Calculated properties

HSE06 hybrid DFT gives ordered ZrTa<sub>0.5</sub>Nb<sub>0.5</sub>O<sub>4</sub>F in P2, #3 a theoretical bandgap energy of 4.83 eV.

r2SCAN meta-GGA gives MgCd<sub>2</sub>PbSSe<sub>3</sub> in Pm, #6 (at the lattice parameters of MgCd<sub>2</sub>HgSSe<sub>3</sub>) (remark: without LO-TO splitting) a highest Γ-point phonon frequency of 366 cm⁻¹.